Simulation summary

[HISS] TaInO2 (R-3m): average DOS within approximately ±0.2 eV of the Fermi level = 0.341 states/eV per atom, Fermi velocity averaged over the Fermi surface = 7.016 10⁵ m/s
[r2SCAN] TiNi2Pb (Fm-3m): average DOS within approximately ±0.2 eV of the Fermi level = 0.603 states/eV per atom, Fermi velocity averaged over the Fermi surface = 3.475 10⁵ m/s
[LDA] Al5P3NSb (R3m): average DOS within approximately ±0.2 eV of the Fermi level = 0.091 states/eV per atom
[r2SCAN+SOC] monoclinic Ir₂Ru₄WTa (C2/m, monoclinic): average DOS within approximately ±0.2 eV of the Fermi level = 0.776 states/eV per atom
[r2SCAN+D3(BJ)] rhombohedral AlZr₆O (R-3, rhombohedral): average DOS within approximately ±0.2 eV of the Fermi level = 0.808 states/eV per atom
[HISS] orthorhombic Ni₅Mn (Cmmm, orthorhombic): average DOS within approximately ±0.2 eV of the Fermi level = 0.306 states/eV per atom, degree of spin polarisation around E_F = -27.03 %, largest local magnetic moment (spin contribution) = 4.307 μB
[optPBE-vdW] tetragonal PdNb₂ (I4/mcm, tetragonal), -2.4% biaxial strain in the (001) plane: average DOS within approximately ±0.2 eV of the Fermi level = 1.169 states/eV per atom, elastic strain energy = 23.44 meV atom⁻¹, average of the two in-plane principal stresses (tension taken as positive) = -8.697 GPa
[LDA] orthorhombic Al₃Rh (Cmcm, orthorhombic), on the lattice of AgAl3: average DOS within approximately ±0.2 eV of the Fermi level = 0.437 states/eV per atom
[revTPSS] TiNbCN (P4mm): average DOS within approximately ±0.2 eV of the Fermi level = 0.412 states/eV per atom
[r2SCAN+rVV10] tetragonal CuNi₂Zr (I-4m2, tetragonal): average DOS within approximately ±0.2 eV of the Fermi level = 0.278 states/eV per atom, Fermi velocity averaged over the Fermi surface = 5.730 10⁵ m/s
[r2SCAN] rhombohedral Sn₄NiCu (R-3m, rhombohedral): average DOS within approximately ±0.2 eV of the Fermi level = 0.332 states/eV per atom
[LDA] orthorhombic Al₃CuRu₂ (Cmmm, orthorhombic): average DOS within approximately ±0.2 eV of the Fermi level = 0.324 states/eV per atom
[HSE06] trigonal CrAu₂O₂ (P-3m1, trigonal), +1% biaxial strain in the (0001) plane (remark: doubtful): average DOS within approximately ±0.2 eV of the Fermi level = 0.238 states/eV per atom
[HSE06] tetragonal AlZn₃Ni₄ (I4/mmm, tetragonal), on the lattice of Pt4Zn3Al: average DOS within approximately ±0.2 eV of the Fermi level = 0.282 states/eV per atom
[PBEsol] orthorhombic InWO₄ (Cmmm, orthorhombic), +1% biaxial strain in the (001) plane: average DOS within approximately ±0.2 eV of the Fermi level = 0.218 states/eV per atom, elastic strain energy = 2.248 meV atom⁻¹, average of the two in-plane principal stresses (tension taken as positive) = 2.966 GPa
[vdW-DF2] tetragonal AlBa₂ (I4/mmm, tetragonal): average DOS within approximately ±0.2 eV of the Fermi level = 0.835 states/eV per atom, Fermi velocity averaged over the Fermi surface = 4.265 10⁵ m/s